Simulation summary

r2SCAN+rVV10 predicts that wz-AlN with a cation-site Sc concentration of 25% ((0001) film, biaxial strain ε = +1%, one quasi-random cation arrangement in an Al36Sc12N48 cell) (remark: not checked against measurements) has an ε11^S (static, ⊥ c) of 9.18 and an εzz (static, z ∥ c) at constant strain of 12.62. LDA predicts that wz-GaN with a cation-site La concentration of 8.33% ((0001) film, biaxial strain ε = +1%, one quasi-random cation arrangement in a Ga44La4N48 cell) (remark: not checked against measurements) has an ε11^S (static, ⊥ c) of 11.67 and an εzz (static, z ∥ c) at constant strain of 12.88. PBEsol gives wz-AlN with a cation-site Lu concentration of 16.7% ((0001) film, biaxial strain ε = +3%, one quasi-random cation arrangement in an Al40Lu8N48 cell) (remark: not checked against measurements) an ε11^S (static, ⊥ c) of 9.67 and an εzz (static, z ∥ c) at constant strain of 12.93. HSE06 predicts that Mg-V co-doped wurtzite AlN with 16.7% Mg and 8.33% V on the cation sites (σ = 0, single SQS configuration, Al36Mg8V4N48) has an ε11^S (static, ⊥ c) of 9.10 and an εzz (static, z ∥ c) at constant strain of 10.82. r2SCAN+rVV10 gives wz-Al0.67Sc0.33N with a cation-site Ga concentration of 16.7% ((0001) film, biaxial strain ε = +1%, one quasi-random cation arrangement in an Al24Sc16Ga8N48 cell) (remark: not checked against measurements) an ε11^S (static, ⊥ c) of 9.89 and an εzz (static, z ∥ c) at constant strain of 13.94. LDA gives ZnO (wurtzite), Ti content 2.08% of cation sites, compensating cation vacancies 2.08% of cation sites (σ = 0, single SQS configuration, Zn46TiO48) (remark: not checked against measurements) an ε11^S (static, ⊥ c) of 9.50 and an εzz (static, z ∥ c) at constant strain of 10.46. LDA predicts that wurtzite-type GaN substituted with zinc on 12.5% of the cation sites and compensating nitrogen vacancies on 4.17% of the nitrogen sites (σ = 0, single SQS configuration, Ga42Zn6N46) (remark: not checked against measurements) has an ε11^S (static, ⊥ c) of 10.03 and an εzz (static, z ∥ c) at constant strain of 10.98. LDA gives w-BeO (relaxed lattice, no epitaxial constraint) (remark: not checked against measurements) an ε11^S (static, ⊥ c) of 6.58, an εzz (static, z ∥ c) at constant strain of 7.31, a basal-plane high-frequency permittivity ε∞,11, 3 ∥ c of 3.09 and a high-frequency dielectric constant parallel to the c axis of 3.16. LDA gives Zn-Ta co-doped wurtzite AlN with 8.33% Zn and 4.17% Ta on the cation sites (σ = 0, single SQS configuration, Al42Zn4Ta2N48) an ε11^S (static, ⊥ c) of 8.69 and an εzz (static, z ∥ c) at constant strain of 10.40. r²SCAN predicts that Mg-Ta co-doped wurtzite AlN with 25% Mg and 12.5% Ta on the cation sites ((0001) film, biaxial strain ε = +1%, one quasi-random cation arrangement in an Al30Mg12Ta6N48 cell) (remark: not checked against measurements) has an ε11^S (static, ⊥ c) of 9.05 and an εzz (static, z ∥ c) at constant strain of 11.62. LDA gives Be-Hf co-doped wurtzite AlN with 16.7% Be and 16.7% Hf on the cation sites (σ = 0, single SQS configuration, Al32Be8Hf8N48) an ε11^S (static, ⊥ c) of 10.30 and an εzz (static, z ∥ c) at constant strain of 15.58. r2SCAN+rVV10 gives wurtzite ZnO with Y on 8.33% of the cation sites and compensating vacancies on 4.17% of the cation sites (stress-free, one quasi-random Zn42Y4O48 cell) (remark: not checked against measurements; the cell is held, and may deform if free) an ε11^S (static, ⊥ c) of 13.00 and an εzz (static, z ∥ c) at constant strain of 12.28.